Computed values

1. AlH(CH3)2 adsorbed on Al/Ni-terminated NiAl(110) precovered with 8.5 CO per nm², 0.94 nm² cell: rev-vdW-DF2 net adsorbate charge (Bader partitioning of the electron density) 0.11 e, work function change upon adsorption, ΔΦ -0.24 eV, highest harmonic wavenumber of the adsorbate 3020 cm⁻¹
2. hydroxylated wurtzite ZnO(0001), with 5.6 bridging OH per nm², surface Zn atom (bonded to 4 O; 1.3 Å below the adsorbate-free surface's top heavy atom; one of 3 alike) beside reacted GaMe3 (split into C2H6Ga (on O) and CH3 (on Zn)), coverage 0.92 per nm²: PBEsol ΔSCF on r2SCAN+rVV10 geometries (remark: its lab check passed, but had no case like this; the slab has an unscreened polarization field; the slab's own field lowers the top's lines by roughly 0.2 eV against the substrate's; other products may be lower) Zn 2p3/2 core-level shift with respect to the substrate line 0.56 eV
3. ZrO₂(-111) (monoclinic, clean surface), ordered monolayer of the phosphonic acid C10H6F17O3P (R-PO(OH)2 → RPO3H* + H*, R = 1H,1H,2H,2H-perfluorodecyl, H* on a surface anion), areal density 3.38 nm⁻², 3-molecule supercell: rev-vdW-DF2 (remark: this kind of calculation missed its lab check; such tilts were far too large; protons moved, so the layer isn't quite the equation's product) average chain tilt angle with respect to the surface normal 34.7 °
4. La-doped wurtzite Al₀.₆₇Sc₀.₃₃N with La on 16.7% of cation sites, ε = +3% (biaxial), (0001) film, Al₂₄Sc₁₆La₈N₄₈ SQS supercell, collective wurtzite-to-wurtzite inversion via the layered-hexagonal geometry: DFT-PBEsol (remark: the same calculation in r2SCAN+rVV10 missed its lab check; real films switch at far lower fields) intrinsic switching field from the maximum slope of the energy path, forward 13.1 MV/cm, intrinsic coercive field from the maximum slope of the switching path, backward 13.2 MV/cm
5. a-InGaZnO₄ at a low density of 5.24 g/cm³, H atom (of a hydroxyl; nearest O at 0.966 and 2.47 Å; its O has Ga at 1.88 Å (which has 4 O), In at 2.15 Å (5 O)) at interstitial H (charge +1; as a hydroxyl; nearest metals Ga at 2.4 Å, In at 2.6 Å, Zn at 3.2 Å, Zn at 3.4 Å and Ga at 3.8 Å): DFT-r2SCAN (remark: such values missed their lab check, which had only other elements; a learned potential made the glass; the structure isn't a minimum in HSE06) quadrupolar coupling C_Q(²H) 0.298 MHz, quadrupole asymmetry parameter η 0.09
6. SiO₂ on polar GaN surfaces, O atom (bonded to 1 H at 0.97 Å and 2 Si at 1.78 Å; 1.9 Å from the defect's centre; 2.8 Å into the amorphous SiO2 from the interface at the Ga face (0001) of GaN) at a Ga dangling bond (backed by three N) with added H (charge +2; 1.1 Å into the amorphous SiO2 from the interface at the Ga face (0001) of GaN) in a stack: DFT-HSE06 (remark: one small model of the interface; the passivant doesn't stay bonded at the defect; a bond of the stack has broken; the defect has rebonded away from its first site) IAO partial charge on O in the ground state -0.76 e
7. the gas-phase reaction [BMe3]2 → 2 BMe3: PBE0-D3(BJ) (remark: not checked against measurements; the dimer is a loose pair) Δ_dissH(298 K) 7.8 kJ mol⁻¹, reaction entropy at a temperature of 298 K and a pressure of 1 bar 135 J/(mol K)
8. half-OH, half-H terminated Si(100)-(2×1) surface (one of each per dimer, every OH on the same side of the row), etch step (*Si)2(*SiH)Si(OH) + HF(g) + H2O(g) → (*Si)2SiF(OH) + *SiH2 + H2O(g) (HF breaking the Si-Si dimer bond, with H2O as the proton's relay), surface area of 1.18 nm² per cell: ωB97M-V//r2SCAN+rVV10 (remark: not checked against measurements) combined adsorption energy of the two reactant molecules before reaction (negative = exothermic) -1.04 eV, ΔE_rxn (separated reactants → separated products) -1.58 eV
9. α-cristobalite SiO₂(101) with 4.9 single Si-OH groups per nm², reaction O-InMe2* + NH3 → O-InMe(NH2)* + CH4 (co-reactant's ligand exchange; following O-H* + InMe3 → O-InMe2* + CH4; the grafted In is bonded to one O and one OH of the surface), A = 1.63 nm² per surface cell: transition-state theory on r2SCAN+rVV10 (remark: this method missed its lab check on barriers) log10 of the gas-surface reaction rate in s⁻¹ per free site at a reactant gas pressure of 1 Torr and 200 °C 0.3, log10 of the gas-surface reaction rate in s⁻¹ per free site at a reactant gas pressure of 1 Torr and 300 °C 0.6, log10 of the gas-surface reaction rate in s⁻¹ per free site at a reactant gas pressure of 1 Torr and 400 °C 0.9, lg(k/s⁻¹), adsorbed state → TS, at 100 °C -0.8, lg(k/s⁻¹), adsorbed state → TS, at 200 °C 1.8, lg(k/s⁻¹), adsorbed state → TS, at 300 °C 3.5
10. clean Ru(0001) surface, reaction HfCp(NMe2)3 → C11H22HfN3* + H* (by C-H scission; HfCp(NMe2)3 = (cyclopentadienyl)tris(dimethylamido)hafnium) at a full inhibitor layer of 1,3-dimethylimidazol-2-ylidene (bound by IMe → C5H7N2* + ½ H2; 3.8 per nm²), A = 1.57 nm² per cell: r2SCAN+rVV10 (remark: not checked against measurements; from a constrained structure, not a true saddle) ETS relative to the separated reactants 2.98 eV, activation barrier relative to the adsorbed state 3.68 eV, increase in TS energy caused by the inhibitor, relative to the uninhibited surface, each at its best site 6.03 eV
11. gas-phase reaction Mo(CO)5 + C6H5OH → MoH(OC6H5)(CO)5, second reactant: a molecular model of a phenolic hydroxyl; surface modeled: an oxidised carbon mask, or a resist: ωB97X-D3(BJ) (remark: the product's new H bridges the metal and a ligand's carbon) d(H–O) of the broken bond in the product 2.63 Å, MBO of the broken H–O bond in the product 0.00
12. reaction HfF₂(OH)₂(g) + e⁻ → HfF₂(OH)⁻(g) + OH(g): r2SCAN-D4//ωB97X-D3(BJ) (remark: not checked against measurements) Eth (thermochemical, 0 K) 4.83 eV
13. gaseous Al(PH3)⁻, anion of: (phosphine)aluminium: ωB97M-V//ωB97X-D3(BJ) spin degeneracy of the electronic ground state 3
14. AlCpI adsorbed on Al-terminated γ-TiAl(110): r2SCAN+rVV10//rev-vdW-DF2 (remark: the same calculation in rev-vdW-DF2 missed its lab check; the slab's lower magnetic state isn't used) formation energy relative to Al(s), CH₄(g), HI(g) and H₂(g) 3.75 eV
15. gaseous GeMe3Br⁺, doublet, cation of: bromotrimethylgermane: ωB97X-D3(BJ) largest C–Ge–C bond angle 124 °
16. Ti(cyclo[CCHCHCHCHCH]) adsorbed on Al-terminated Al3Ti(110): RPBE//rev-vdW-DF2 (remark: the same calculation in rev-vdW-DF2 missed its lab check) E_form (ref. Ti(s), CH₄(g), H₂(g)) 7.19 eV